Calculated properties

| Compound | Symmetry | Case | Functional | Remark | Result |
|---|---|---|---|---|---|
| F-covered Mo(110) (8.0 F atoms per nm² on the terrace) | - | etch step *MoOF2 + *F → MoOF3(g) (the Mo is an adatom, and takes F from the terrace), 1.12 nm² surface cell | transition-state theory on r2SCAN+rVV10 | not checked against measurements; a structure isn't fully relaxed; the products lie above the transition state | log₁₀ k at 25 °C (k in s⁻¹, from the initial state) 3.7; log₁₀ k at 250 °C (k in s⁻¹, from the initial state) 7.6; log₁₀ k at 600 °C (k in s⁻¹, from the initial state) 9.7 |
| initially clean amorphous HfO$_2$ after adsorption of 2.5 HF/nm² | - | reaction HF(g) → HF(surface, split or whole), 1.20 nm² surface cell | rev-vdW-DF2//r2SCAN+rVV10 | not checked against measurements; a rebuilt layer, which a real surface needn't reach; one patch of a glass that a learned potential made | coverage-averaged reaction energy, 0 → this coverage -1.97 eV; interval-averaged reaction energy (coverage from 0.8/nm² to the current coverage) -1.67 eV |
| zinc-blende BP | F-43m | interstitial C | DD-RSH-CAM | a lower state may be missing; this method missed its lab check | (+1/0) charge transition level above the VBM 0.98 eV; (+1/0) charge transition level below the CBM 0.98 eV; (0/-1) charge transition level above the VBM 1.59 eV; (0/-1) charge transition level below the CBM 0.36 eV |
| cubic aluminum | Fm$\bar{3}$m | brittle cleavage parallel to the (310) crystallographic plane, cleaved with a step, in-plane cell dimensions 6.31 × 7.98 Å | PBEsol on rescaled r2SCAN geometries | not checked against measurements | Griffith work of fracture after relaxation (both fracture surfaces together, lowest-energy structure identified by r2SCAN) 2.37 J m-2 |
| cubic indium phosphide | F$\bar{4}$3m | (111) intrinsic stacking fault, 2% in-plane biaxial tension (strain) | HSE06 on r2SCAN geometries | not checked against measurements | planar fault energy 22.9 mJ/m² |
| the gas-phase ion-pair formation e⁻ + CH3CHF → C2H3F⁺ + H⁻ + e⁻ | - | parent molecule: 1-fluoroethyl radical | B2GP-PLYP-D3(BJ)//ωB97X-D3(BJ) | not checked against measurements | thermodynamic energy threshold E$_{thr}$ at 0 K 11.16 eV |
| clean TiN(100) | - | reaction [CHO2]* + MoO2Cl2 → Cl* + [CHO2]MoO2Cl* at a full inhibitor layer of HCOOH (bound by HCOOH → CHO2* + ½ H2; 5.6 per nm²), less one molecule per cell,, 1.78 nm² supercell | r2SCAN+rVV10 | - | Mo–O distance between the reacting atoms in the transition state 2.07 Å; Cl–Ti distance between the reacting atoms in the transition state 3.26 Å; Mo–Cl distance between the reacting atoms in the transition state 2.35 Å; O–Ti distance between the reacting atoms in the transition state 3.59 Å |
| amorphous In-Ga-O with In:Ga = 1:2 | - | O atom (bonded to 2 In and 2 Ga; 3.81 Å from the defect) at an O vacancy (charge +2; the missing O was bonded to 4 In; nearest metals In at 2.0 Å, In at 2.2 Å, In at 2.5 Å, Ga at 3.2 Å and In at 3.5 Å) | DFT-r2SCAN | such values missed their lab check; a learned potential made the glass; includes a lasting rearrangement of the glass | ¹⁷O quadrupole coupling constant (C_Q) 3.37 MHz; electric-field-gradient (EFG) asymmetry η 0.20 |
| CH$_3$CH* → CH$_3$C* + H* on Al/Sc-terminated Al$_3$Sc(111) | - | - | harmonic transition-state theory on RPBE//rev-vdW-DF2 | - | base-10 logarithm of the forward reaction rate constant in s⁻¹ at 200 °C 1.4; base-10 logarithm of the forward reaction rate constant in s⁻¹ at 300 °C 3.6; base-10 logarithm of the forward reaction rate constant in s⁻¹ at 400 °C 5.1; log10(k$_{rev}$/s⁻¹) at 300 °C, per site at unit coverages 8.0 |
| MoOCl4 adsorbed on bare θ-TaN(0001), ending in Ta | - | coverage 1.12 per nm², reacted: split into MoCl2 (on Ta), O (on Ta) and 2 × Cl (on Ta), 1 Mo-O and 2 Mo-Cl bonds opened | r2SCAN+rVV10 | the surface is metastable, as it has a lower form | total Bader charge of the atoms originally in the adsorbate -3.62 e; work function shift upon adsorption -1.11 eV |
| amorphous InGaZnO_x (In/Ga/Zn molar ratio 4/1/1) | - | O atom (neighbours Ga at 1.90 Å (which has 4 O), In at 2.15 Å (5 O), In at 2.26 Å (5 O), In at 2.30 Å (6 O); 3.95 Å from the defect) at an O vacancy holding one H (charge +1; as H on metal; the missing O was bonded to 2 In, 1 Ga and 1 Zn; nearest metals In at 2.1 Å, Ga at 2.1 Å, In at 2.2 Å, Zn at 2.4 Å and Zn at 3.4 Å) | DFT-r2SCAN | not checked against measurements; a learned potential made the glass; without the cell's charged background, about 0.2 eV higher per unit of positive charge; with the core hole its sign may differ | initial-state chemical shift of the O 1s binding energy from its mean in the defect-free film 0.70 eV; O 1s binding energy shift in the initial-state approximation, relative to the same atom without the defect 0.74 eV |
| clean TiO$_2$ anatase (101) | - | ordered monolayer of the carboxylic acid C19H38O2 (R-COOH → RCOO* + H*, R = octadecyl, H* on a surface anion), 5.17 molecules per square nanometre, with 2 in the computational cell | rev-vdW-DF2 | this kind of calculation missed its lab check; such changes were mostly too negative | ΔΦ (vacuum level shift, no band bending) -0.98 eV |
| methylated a-SiO$_2$ slab modeling SiOCH, bearing 2.8 Si-CH$_3$ groups and 1.4 OH groups per nm² | - | 1,3-dimethylimidazol-2-ylidene adsorbed, 1.45 nm² supercell | HSE06-D3(BJ)//r2SCAN+rVV10 | not checked against measurements; one patch of a glass that a learned potential made; the slab may have a lower form | molecular ΔE$_{ads}$ (negative for binding) -1.31 eV |
| amorphous In-Ga-Zn oxide (In:Ga:Zn = 2:1:3) | - | Zn atom (bonded to 4 O; 3.64 Å from the defect) at interstitial H (charge -1; as H on metal; nearest metals Zn at 1.7 Å, In at 2.0 Å, Zn at 3.0 Å, In at 3.0 Å and Zn at 3.5 Å) | HSE06 on r2SCAN geometries | such values missed their lab check; a learned potential made the glass; usually not the lowest form at this charge | C_Q(⁶⁷Zn) -28.6 MHz |
| amorphous InGaZnO$_4$ with a low mass density of 5.24 g cm⁻³ | - | O atom (bonded to 1 In and 3 Zn; 3.07 Å from the defect) at an O vacancy (charge 0; the missing O was bonded to 1 Ga and 2 Zn; nearest metals Ga at 1.6 Å, Zn at 1.7 Å, Zn at 2.1 Å, Zn at 2.9 Å and Ga at 3.0 Å) | DFT-r2SCAN | not checked against measurements; a learned potential made the glass; includes a lasting rearrangement of the glass; with the core hole its sign may differ | initial-state chemical shift of the O 1s binding energy from its mean in the defect-free film -0.18 eV; O 1s binding energy shift in the initial-state approximation, relative to the same atom without the defect -0.10 eV |
| S substituting for Cu at the metastable form of the coincidence interface of Al-terminated θ-CuAl2(001) with N-terminated WC-type TaN(0001) | - | 1.08 nm² of interface per solute atom, surface cell ratio 3:15, relative rotation 15°, residual TaN strain 0.1% / -3.7% | RPBE | not checked against measurements; an idealized interface, with no sites tried inside the TaN; the clean interface may be only metastable; a lower structure may exist; the solute relaxes over 1 Å off that site | lowest segregation energy, referenced to a substitutional site in bulk CuAl$_2$ (negative values favour segregation) -1.43 eV |
| loss of one O atom from adsorbed CH$_3$O to the surface, forming CH$_3$* and O*, on Al-terminated CuAl$_2$(001) (θ phase) | - | - | RPBE//rev-vdW-DF2 | not checked against measurements | ΔE$_r$ (each adsorbed species calculated separately) -1.54 eV |
| HfF$_4$(100) surface | - | reaction Hf* + 4 F* + 3 HNMe2(g) → Hf vacancy + HfF(NMe2)3(g) + 3 HF(g) at a top Hf atom (originally bonded to 6 F), 1.52 nm² surface cell | rev-vdW-DF2//r2SCAN+rVV10 | r2SCAN+rVV10 missed its lab check on which materials etch | overall ΔE per removed atom 6.00 eV |
| otherwise clean Ge(001)-2×1, strained by −1.5% in its plane | - | reaction Cl* + H* → HCl(g) (recombinative desorption) at neighbouring atoms of two dimers in one row (Ge-Cl and Ge-H), 2.48 nm² cell | HSE06-D3(BJ)//r2SCAN+rVV10 | not checked against measurements | energy change of reaction, final state = separated products 1.69 eV; surface reaction energy excluding product desorption 1.29 eV; desorption energy of the gas-phase product 0.40 eV |
| cubic boron arsenide | - | Sb incorporated on the As sublattice, charge q = 0, n$_{def}$ = 1×10²⁰ cm⁻³ | HSE06 (partly with r2SCAN force constants) + T-matrix and Boltzmann transport | the same calculation in r2SCAN missed its lab check | κ$_L$ (300 K, boundary MFP 20 nm) 21.3 W/(m K); κ$_L$ (300 K, boundary MFP 100 nm) 65.5 W/(m K); κ$_L$ (300 K, boundary MFP 1000 nm) 148 W/(m K) |
| alpha-Al2O3 | R-3c | vacancy of O next to interstitial H, charge -1, C1 symmetry, local vibrational mode: the highest of 3, mainly a stretch of Al-H | DFT-r2SCAN | - | fractional contribution of the defect's hydrogen atom to the kinetic energy of the mode 0.97; normalized kinetic energy distribution (KED) weight in the mode for a neighboring Al atom 1.53 Å away from the defect's H 0.02; angle of the mode eigenvector to the crystallographic c axis at the defect's hydrogen atom 43 degrees |
| gaseous Ta(OH)4 | - | name: tetrahydroxotantalum | ωB97M-V//ωB97X-D3(BJ) | not checked against measurements | vertical ionization energy 6.92 eV; adiabatic IE 5.19 eV; electron affinity E(optimized neutral) − E(optimized anion) 0.76 eV; vertical detachment energy of the anion 1.40 eV |
| HfO2/SiO2 on Si(001) | - | Si atom (bonded to 3 Si at 2.32 to 2.34 Å and 1 As at 2.38 Å; bonded to the added As; 2.0 Å into the Si from the Si/SiO2 interface at the channel's upper face) at a Si dangling bond (backed by two Si and one O) with As in place of the Si (charge 0; 0.5 Å into the Si from the Si/SiO2 interface at the channel's upper face) in a stack | PBEsol ΔSCF on HSE06 geometries | atoms' shifts narrowly missed their lab check; one small model of the interface; the frozen core made Si's shifts 12% too large in test molecules | Si 2p BE shift vs. the same atom without the defect 0.25 eV; Si 2p chemical shift due to initial-state effects, relative to the same atom in the defect-free system 0.32 eV; final-state contribution to the Si 2p core-level shift relative to the same atom without the defect -0.07 eV |
| diamond cubic Si | Fd-3m | interstitial Nb, charge +1, spin 1, about C3v symmetry, nucleus: Si with 4 Si at 2.33 to 2.46 Å and 1 Nb at 2.44 Å, 2.44 Å from the atom with the most spin | PBEsol on HSE06 geometries | sensitive to the k-mesh; rough, as it's sensitive to the k-mesh; the isotropic part lacks core polarization | A$_{iso}$(²⁹Si) 4.34 MHz; ²⁹Si anisotropic hyperfine parameter b (with A∥ = a + 2b) 0.45 MHz |